Computed values

Within HSE, TaAu3 (Pmmn, no. 59) is found to have a ΔH_f of 0.00 eV atom⁻¹.